crystal; space group; theory; electronic density of states near the Fermi level (within about 0.4 eV) [states/eV per atom]; maximum zone-centre vibrational frequency of the computational cell [cm^-1]; ΔE_mix vs. I4/mmm ZrCu2Si2 and I4/mmm ZrCu2Ge2 [meV/atom]
orthorhombic Cu2 Ge1 Si1 Zr1; Cmcm; r2SCAN; 0.265; 443.6; 4.849